When triclinic Ga₇Fe₂₁O₄₀ (P1) is calculated with r²SCAN+U, the E_compound − E_competing phases is 29 meV atom⁻¹.
When orthorhombic Fe₂BiSbO₆ (Cmc2₁) is calculated with r²SCAN+U, the net spin moment is 0.0 μB/atom.